Simulation summary

BiAs₇Se₁₂ (Pm) | hybrid DFT (HSE06) | average distance d_avg from Bi to the 7 nearest atoms 3.085 Å | average distance d_avg from As to the 7 nearest atoms 2.990 Å
Li₈Ba₂Bi₃Sb (Pm) | DFT (PBEsol) | average distance d_avg from Bi to the 7 nearest atoms 2.926 Å | average distance d_avg from Sb to the 7 nearest atoms 2.893 Å